Computed values

GaP, (111) in-plane biaxial strain of -3%, no out-of-plane cell relaxation | GGA-PBEsol | ε(0): 12 [observed: unstrained GaP (zincblende, F-43m): static permittivity 11.1 (298 K)]